Simulation summary

| formula | space group | functional | G-modulus [GPa] | tensile modulus [GPa] | experiment |
|---|---|---|---|---|---|
| hexagonal LaPt$_{6}$B$_{2}$ (lanthanum platinum boride) | P6/mmm, #191 | DFT-r2SCAN | 48.4 | 133 | - |
| orthorhombic ZrTi$_{2}$N (zirconium titanium nitride) | Cmmm, #65 | DFT-r2SCAN | 96 | 238 | - |
| wurtz-stannite AgCd$_{2}$GaS$_{4}$ | - | r²SCAN+rVV10 | 18 | 48 | - |
| monoclinic AgAlSeS | Cc, #9 | DFT-r2SCAN | 19 | 52 | - |
| Al6Ge5 | R-3c | r²SCAN+rVV10 | 50 | 123 | - |
| SrMnF5 | C2/c | r²SCAN+U | 21 | 58 | - |
| CaCu5 | P6/mmm | DFT-r2SCAN | 45 | 117 | - |
| Sr2Au6Ga3 | R-3c | DFT-r2SCAN | 27 | 73 | - |
| orthorhombic intermetallic SrAg$_{10}$Al$_{2}$ | Immm, #71 | DFT-r2SCAN | 21 | 57 | - |
| cubic Sr$_{6}$ZrO$_{8}$ (strontium zirconium oxide) | Fm$\bar{3}$m, #225 | DFT-r2SCAN | 59 | 145 | - |
| monoclinic La$_{2}$C$_{2}$F | C2/m, #12 | r²SCAN+rVV10 | 36 | 92 | - |
| hexagonal intermetallic Zr$_{5}$Sn$_{3}$ | P6$_{3}$/mcm, #193 | DFT-r2SCAN | 59 | 149 | - |
| tetragonal GeMoO$_{4}$ | I4$_{1}$md, #109 | DFT-r2SCAN | 120 | 310 | - |
| B19 MoRh | Pmma | DFT-r2SCAN | 140 | 360 | - |
| trigonal K$_{3}$I$_{2}$Br | P$\bar{3}$m1, #164 | DFT-r2SCAN | 7 | 18 | - |
| cubic CoAl$_{2}$O$_{4}$ (cobalt aluminum oxide) | Fd$\bar{3}$m, #227 | DFT-r2SCAN | 99 | 256 | Young's modulus = 285 GPa (ceramic, 298 K, extrapolated to zero porosity) |
| monoclinic SrLaNiRuO$_{6}$ | Pc, #7 | DFT-r2SCAN | 71 | 186 | - |
| hexagonal Ba$_{3}$As$_{2}$P | P$\bar{6}$2m, #189 | r²SCAN+rVV10 | 19 | 49 | - |
| tetragonal intermetallic Ti$_{4}$ZnBi$_{2}$ | I4/mcm, #140 | DFT-r2SCAN | 49 | 123 | - |
| LuPdGa | P-62m | DFT-r2SCAN | 30 | 81 | - |
| rhombohedral Ba$_{3}$CrO$_{6}$ (barium chromium oxide) | R$\bar{3}$, #148 | DFT-r2SCAN | 19 | 52 | - |
| orthorhombic RhCu$_{3}$H (rhodium copper hydride) | Imma, #74 | DFT-r2SCAN | 60 | 162 | - |
| VPt3 | Pm-3m | DFT-r2SCAN | 116 | 302 | - |
| tetragonal Ba$_{3}$Ti$_{2}$O$_{6}$ (barium titanium oxide) | I4/mmm, #139 | DFT-r2SCAN | 59 | 150 | - |
| SrHg5 | P6/mmm | DFT-r2SCAN | 4 | 13 | - |
| monoclinic Sc$_{2}$WC$_{2}$ (scandium tungsten carbide) | C2/c, #15 | DFT-r2SCAN | 113 | 274 | - |
| orthorhombic intermetallic Pr$_{4}$FeSn$_{8}$ | Pmm2, #25 | DFT-r2SCAN | 37 | 92 | - |
| wadsleyite (Mg2SiO4) | Imma | DFT-r2SCAN | 115 | 283 | shear modulus = 114 GPa (β, 300 K); Mg2SiO4 (orthorhombic, Pnma): Young's modulus = 201 GPa (polycrystal, 293 K, isotropic average from single-crystal data) |
| tetragonal Zr$_{4}$TiN$_{5}$ (zirconium titanium nitride) | I4/m, #87 | DFT-r2SCAN | 159 | 396 | - |
| Cu2SnTe2S | Cmc21 | DFT-r2SCAN | 24 | 63.4 | - |
| monoclinic SrFe$_{2}$O$_{4}$ (strontium iron oxide) | P2$_{1}$/c, #14 | r²SCAN+U | 32 | 86 | - |
| tetragonal Ag$_{2}$HgGeTe$_{4}$ | I$\bar{4}$, #82 | r²SCAN+rVV10 | 14 | 37 | - |